Calculated properties

Q: What does derived from HSE06, and from the study of doping limits (r2SCAN+rVV10, against HSE06's band edges) give for HgZn<sub>3</sub>S<sub>4</sub> (P-43m, cubic)?
A: The energy difference between the n-type and p-type doping limits is 2.29 eV.

Q: What does derived from HSE06, and from the study of doping limits (r2SCAN, against HSE06's band edges) give for AgCu2PS4 (Pmn21)?
A: The energy difference between the n-type and p-type doping limits is 1.95 eV.

Q: What does derived from HSE06, and from the study of doping limits (r2SCAN, against HSE06's band edges) give for orthorhombic BaGe<sub>2</sub>?
A: The energy difference between the n-type and p-type doping limits is 1.86 eV.

Q: What does derived from HSE06, and from the study of doping limits (r2SCAN, against HSE06's band edges) give for wurtzite-derived Zn<sub>3</sub>MoN<sub>4</sub>?
A: The energy difference between the n-type and p-type doping limits is 2.29 eV.

Task: estimate the derived from HSE06, and from the study of doping limits (r2SCAN, against HSE06's band edges) result for Ca6HfO8 (Fm-3m).
Answer: energy difference between the n-type and p-type doping limits 3.64 eV

Task: estimate the derived from HSE06, and from the study of doping limits (r2SCAN+rVV10, against HSE06's band edges) result for Mg2ZnTe3 (Cc).
Answer: energy difference between the n-type and p-type doping limits 2.42 eV

Task: estimate the derived from HSE06, and from the study of doping limits (r2SCAN, against HSE06's band edges) result for Ag<sub>2</sub>WO<sub>4</sub> (P-1, triclinic).
Answer: energy difference between the n-type and p-type doping limits 0.80 eV

Task: estimate the derived from HSE06, and from the study of doping limits (r2SCAN+rVV10, against HSE06's band edges) result for chalcopyrite CuAlSe<sub>2</sub> (I-42d, tetragonal).
Answer: energy difference between the n-type and p-type doping limits 1.43 eV

Task: estimate the derived from HSE06, and from the study of doping limits (r2SCAN+rVV10, against HSE06's band edges) result for CdSnSbP (Cc, monoclinic).
Answer: energy difference between the n-type and p-type doping limits 0.95 eV

Q: What does derived from HSE06, and from the study of doping limits (r2SCAN, against HSE06's band edges) give for CuCdGaS3 (I-42d)?
A: The energy difference between the n-type and p-type doping limits is 1.16 eV.

Q: What does derived from HSE06, and from the study of doping limits (r2SCAN, against HSE06's band edges) give for KGe3P3 (Pmc21)?
A: The energy difference between the n-type and p-type doping limits is 0.55 eV.

Task: estimate the derived from HSE06, and from the study of doping limits (r2SCAN, against HSE06's band edges) result for Li<sub>4</sub>SrN<sub>2</sub> (I4<sub>1</sub>/amd, tetragonal).
Answer: energy difference between the n-type and p-type doping limits 1.98 eV

Q: What does derived from HSE06, and from the study of doping limits (r2SCAN+rVV10, against HSE06's band edges) give for NaSmTe<sub>2</sub> (R-3m, rhombohedral)?
A: The energy difference between the n-type and p-type doping limits is 2.14 eV.

Q: What does derived from HSE06, and from the study of doping limits (r2SCAN, against HSE06's band edges) give for In<sub>2</sub>Ga<sub>4</sub>O<sub>9</sub> (C2/m, monoclinic)?
A: The energy difference between the n-type and p-type doping limits is 4.24 eV.

Task: estimate the derived from HSE06, and from the study of doping limits (r2SCAN+rVV10, against HSE06's band edges) result for Hg<sub>2</sub>ZnSe<sub>3</sub> (Cc, monoclinic).
Answer: energy difference between the n-type and p-type doping limits 1.33 eV

Task: estimate the derived from HSE06, and from the study of doping limits (r2SCAN+rVV10, against HSE06's band edges) result for CsNdTe<sub>2</sub> (R-3m, rhombohedral).
Answer: energy difference between the n-type and p-type doping limits 3.24 eV